First-principles data

Compound & Symmetry & System & Theory & Volume [Å³/atom] \\
\hline
orthorhombic NbRh$_{2}$CuAl$_{8}$ & Cmmm & - & MACE-MPA-0 (machine-learned potential) & 18 \\
cubic ordered Zn$_{0.25}$Cd$_{0.75}$O & P-43m & biaxially strained by +0.5% in the (001) plane & DFT-PBE & 16 \\
monoclinic B$_{5}$NP$_{4}$ & Cm & [010] axis strained uniaxially by -1% & GFN1-xTB (tight binding) & 11 \\
IrPtAu2 & P-6m2 & - & DFT-r2SCAN & 16 \\
hexagonal ordered YIn$_{0.5}$Ga$_{0.5}$O$_{3}$ & P-6m2 & - & MACE-MPA-0 (machine-learned potential) & 14 \\
hexagonal ordered Ta$_{0.5}$Nb$_{0.5}$Co$_{2}$ & P-6m2 & biaxially strained by +1.6% in the (0001) plane & DFT-PBE & 13 \\
BaAuInAs2 & P3m1 & +3% uniaxial strain along [0001] & MACE-MPA-0 (machine-learned potential) & 29 \\
monoclinic CuZr & Cm & - & PET-MAD-S 1.6 (machine-learned potential) & 17 \\